Simulation summary

When Mn2Ir5Rh5 [Pmmm] (+1.5% shear strain between [010] and [100]) is calculated with MACE-MPA-0 (machine-learned potential), the strain energy E$_s$ is 1.885 meV/atom and the shear stress is 2.857 GPa. We ran r2SCAN+D4 on β-As2Te3 [R-3m] (+1.5% biaxial strain in the (0001) plane) and found that its strain energy E$_s$ is 3.517 meV/atom and its mean in-plane normal stress in the tension-positive convention is 1.307 GPa. When CdHgS$_2$ [R3m, rhombohedral] (+1.5% biaxial strain in the (10-10) plane) is calculated with rev-vdW-DF2, the strain energy E$_s$ is 2.225 meV/atom and the mean in-plane normal stress in the tension-positive convention is 1.009 GPa. When Cr$_4$Fe$_2$AlGa [Pmmn, orthorhombic] (-3% biaxial strain in the (010) plane) is calculated with DFT-r2SCAN (remark: doubtful), the strain energy E$_s$ is 34.46 meV/atom. We ran SevenNet-l3i5 (machine-learned potential) on Sc$_4$C$_3$ [I$\bar{4}$3d, cubic] (-1.6% biaxial strain in the (110) plane) and found that its strain energy E$_s$ is 5.594 meV/atom and its mean in-plane normal stress in the tension-positive convention is -4.173 GPa. When FeCo$_2$Sn [P4/mmm, tetragonal] (-1.6% biaxial strain in the (001) plane) is calculated with MACE-MPA-0 (machine-learned potential), the strain energy E$_s$ is 2.902 meV/atom and the mean in-plane normal stress in the tension-positive convention is -2.038 GPa. We ran N12 on tetragonal SrSnO3 [I4/mcm] (-3% biaxial strain in the (001) plane) and found that its strain energy E$_s$ is 22.91 meV/atom and its mean in-plane normal stress in the tension-positive convention is -9.388 GPa. When Zr$_3$O [P6$_3$22, hexagonal] (+3% biaxial strain in the (11-20) plane, other dimensions held) is calculated with PET-MAD-S 1.6 (machine-learned potential), the strain energy E$_s$ is 27.65 meV/atom and the mean in-plane normal stress in the tension-positive convention is 7.770 GPa.